{"compound": "OH-terminated amorphous InGaZnO₄ (restructured, HCl uptake of 5.2 molecules nm⁻²)", "system": "1.16 nm² cell", "method": "r2SCAN+rVV10", "remark": "a rebuilt layer, which a real surface needn't reach; from a provisional projection; one patch of a glass that a learned potential made", "mean ICOHP of the intact Zn–O back bonds before modification, for surface Zn bonded to 1 Cl of the added atoms [eV]": -1.83, "mean ICOHP of the intact Zn–O back bonds after modification, for surface Zn bonded to 1 added Cl [eV]": -1.69}
{"compound": "α-quartz SiO₂(0001) with 9.7 geminal silanols per nm², following F-for-OH substitution at 6.3 per nm²", "system": "1.44 nm² cell", "method": "r2SCAN+rVV10", "remark": "from a provisional projection", "mean ICOHP of the intact Si–O back bonds before modification, for surface Si bonded to 1 F of the added atoms [eV]": -8.92, "mean ICOHP of the intact Si–O back bonds after modification, for surface Si bonded to 1 added F [eV]": -9.06}
{"compound": "a rearranged form of bare monoclinic HfO2(001), after replacing 8.5 O per nm² by S", "system": "1.05 nm² cell", "method": "r2SCAN+rVV10", "remark": "a rebuilt layer, which a real surface needn't reach; from a provisional projection", "mean ICOHP of the intact Hf–O back bonds before modification, for surface Hf bonded to 2 S of the added atoms [eV]": -4.29, "mean ICOHP of the intact Hf–O back bonds after modification, for surface Hf bonded to 2 added S [eV]": -4.12}
{"compound": "initially clean monoclinic ZrO₂(1̄11) with 1.5 O per nm² each replaced by 2 Cl", "system": "1.33 nm² cell", "method": "r2SCAN+rVV10", "remark": "from a provisional projection", "mean ICOHP of the intact Zr–O back bonds before modification, for surface Zr bonded to 1 Cl of the added atoms [eV]": -3.97, "mean ICOHP of the intact Zr–O back bonds after modification, for surface Zr bonded to 1 added Cl [eV]": -4.03}
{"compound": "initially bare anatase TiO₂(101) surface at an adsorbed HBr coverage of 7.8 nm⁻²", "system": "1.16 nm² cell", "method": "r2SCAN+rVV10", "remark": "a rebuilt layer, which a real surface needn't reach; from a provisional projection", "mean ICOHP of the intact Ti–O back bonds before modification, for surface Ti bonded to 1 Br of the added atoms [eV]": -4.61, "mean ICOHP of the intact Ti–O back bonds after modification, for surface Ti bonded to 1 added Br [eV]": -4.05}
{"compound": "Mo(110), with half a layer of O in threefold hollows (2×1), after adsorbing 10.7 F per nm²", "system": "1.12 nm² cell", "method": "r2SCAN+rVV10", "remark": "a rebuilt layer, which a real surface needn't reach; from a provisional projection", "average ICOHP per intact Mo–O backbond prior to modification, for raised surface Mo coordinated to 5 added F [eV]": -3.59, "post-modification average ICOHP of the intact back-bonds to O from a raised surface Mo coordinated to 5 added F [eV]": -7.40}
{"compound": "originally bare (0001) face of alpha-Al₂O₃ with 10.2 oxygen atoms removed per square nanometer and 2 F put in place of each", "system": "1.37 nm² cell", "method": "r2SCAN+rVV10", "remark": "a rebuilt layer, which a real surface needn't reach; from a provisional projection", "mean ICOHP of the intact Al–O back bonds before modification, for surface Al bonded to 2 F of the added atoms [eV]": -4.57, "mean ICOHP of the intact Al–O back bonds after modification, for surface Al bonded to 2 added F [eV]": -4.84}
{"compound": "OH-terminated β-Ga₂O₃(010) (5.8 terminal and 5.8 bridging groups per nm²) with 1.5 HF adsorbed per nm²", "system": "1.37 nm² cell", "method": "r2SCAN+rVV10", "remark": "from a provisional projection", "mean ICOHP of the intact Ga–O back bonds before modification, for surface Ga bonded to 1 F of the added atoms [eV]": -4.88, "mean ICOHP of the intact Ga–O back bonds after modification, for surface Ga bonded to 1 added F [eV]": -4.48}
{"compound": "initially bare α-MoO3(010), after adsorbing 5.4 HF per nm²", "system": "1.29 nm² cell", "method": "r2SCAN+rVV10", "remark": "a rebuilt layer, which a real surface needn't reach; from a provisional projection; the slab may be too thin", "mean ICOHP of the intact Mo–O back bonds before modification, for surface Mo bonded to 1 F of the added atoms [eV]": -5.58, "mean ICOHP of the intact Mo–O back bonds after modification, for surface Mo bonded to 1 added F [eV]": -6.75}
{"compound": "Cl-substituted rutile SnO₂(110) (initially bare, 0.8 O/nm² replaced, 2 Cl per O)", "system": "1.29 nm² cell", "method": "r2SCAN+rVV10", "remark": "from a provisional projection; sensitive to the slab's thickness", "mean ICOHP of the intact Sn–O back bonds before modification, for surface Sn bonded to 1 Cl of the added atoms [eV]": -4.54, "mean ICOHP of the intact Sn–O back bonds after modification, for surface Sn bonded to 1 added Cl [eV]": -4.61}
{"compound": "hydroxylated wurtzite ZnO(0001) with 5.6 bridging OH per nm², after replacing 1.8 OH per nm² by Br", "system": "1.08 nm² cell", "method": "r2SCAN+rVV10", "remark": "a rebuilt layer, which a real surface needn't reach; from a provisional projection; the polar slab has an unscreened field", "mean ICOHP of the intact Zn–O back bonds before modification, for surface Zn bonded to 1 Br of the added atoms [eV]": -1.82, "mean ICOHP of the intact Zn–O back bonds after modification, for surface Zn bonded to 1 added Br [eV]": -1.94}
{"compound": "bixbyite-type Y₂O₃(111) prehydroxylated with 3.1 OH/nm² in bridge sites, after uptake of 2.1 HF/nm²", "system": "1.94 nm² cell", "method": "r2SCAN+rVV10", "remark": "from a provisional projection", "mean ICOHP of the intact Y–O back bonds before modification, for surface Y bonded to 1 F of the added atoms [eV]": -3.53, "mean ICOHP of the intact Y–O back bonds after modification, for surface Y bonded to 1 added F [eV]": -3.25}
{"compound": "initially bare MgO(100), after adsorbing 5.7 HBr per nm²", "system": "1.41 nm² cell", "method": "r2SCAN+rVV10", "remark": "a rebuilt layer, which a real surface needn't reach; from a provisional projection", "mean ICOHP of the intact Mg–O back bonds before modification, for surface Mg bonded to 1 Br of the added atoms [eV]": -1.37, "mean ICOHP of the intact Mg–O back bonds after modification, for surface Mg bonded to 1 added Br [eV]": -1.28}